Calculated properties

## trigonal InGaAlP3 (P3m1, No. 156)
PBE+D3 results
theoretical E_g (direct): 0.809 eV

## tetragonal RhCoAl4 (P4/mmm, No. 123)
DFT (PBEsol) results
atomic volume: 15.6 Å³ per atom

## orthorhombic Ni3Cu3Sn2 (Pmm2, No. 25), +2.4% biaxial strain in the (001) plane, other dimensions held
DFT (PBE) results
theoretical band-gap energy: 0.00 eV

## α-copper indium diselenide, -1.5% biaxial strain in the (001) plane
DFT (PBEsol) results
frequency of the lowest Γ-point optical mode (negative values denote imaginary frequencies): 55.67 cm^-1

## WMoSe4, sheet, -2% biaxial strain in its plane
HSE06 hybrid DFT results
electron affinity χ: 3.53 eV

## rhombohedral Sn3PtS8 (R-3m, No. 166), +1.6% biaxial strain in the (0001) plane, other dimensions held
PET-OMAD-S (machine-learned potential) results
frequency of the lowest Γ-point optical mode (negative values denote imaginary frequencies): 59.28 cm^-1

## monoclinic Mg3CdZn2O6 (Cm, No. 8), +1.2% biaxial strain in the (001) plane
DFT (PBEsol) results
atomic volume: 12.6 Å³ per atom

## rhombohedral LaAlO3 (R-3c), +1.6% biaxial strain in the (0001) plane, other dimensions held
DFT (PBE) results
conduction-band effective mass: 1.25 mₑ

## cubic HfFe2 (Fd-3m, No. 227)
DFT (PBEsol) results
degree of spin polarisation around E_F: -4.52 %
largest local spin magnetic moment μ_spin: 1.719 μ_B

## monoclinic W2MoReTe8 (Pm, No. 6), -0.8% biaxial strain in the (001) plane
PBE+D3(BJ) results
longest W–neighbour distance in the first coordination sphere: 2.869 angstrom
lattice strain Δd/d_0 of the (001) planes: 1.153 %

## tetragonal CaTa2Pb2 (P4/nmm, No. 129)
MACE-MPA-0 (machine-learned potential) results
remark: without LO-TO splitting
ω_max(Γ): 169 cm^-1

## tetragonal La3Si2 (P4/mbm, No. 127), at 3 GPa
DFT-LDA results
volume strain ε_V: -4.119 %